Computed values

compound  symmetry  system  functional  electron effective mass m* [m0]
MgCd3Te4  I-42m  +1.5% biaxial strain in the (110) plane  r2SCAN  0.12
In3Ga5Se5S3  P3m1  -1.5% biaxial strain in the (0001) plane  r²SCAN+D3(BJ)  0.18